Calculated properties

Compound	System	Method	Remark	Mean effective coordination number of Gd	Mean bond length of Gd [Å]	Mean Bader charge of Gd [e]	Shortest distance from Gd to Gd [Å]	Shortest distance from Gd to O vacancy [Å]	Mean change in the bond vectors far from the dopants [Å]
isolated slab with 6 metal-atom layers built from bulk P42/nmc Hf$_{0.5}$Zr$_{0.5}$O$_2$ in the (101) orientation	indexed on a 3.6 × 3.6 × 5.2 Å cell, Hf and Zr in alternate planes, with 2 H2O taken up on each face, doped with 2 Gd for Hf and 1 O vacancy per 45 Å² cell, dopants in the second cation layer at the face with the higher vacuum level before doping	r2SCAN+rVV10	not checked against measurements; includes a lasting rearrangement of the host; includes a move of the O vacancy to the surface	7.45	2.349	2.13	3.61	4.03	0.03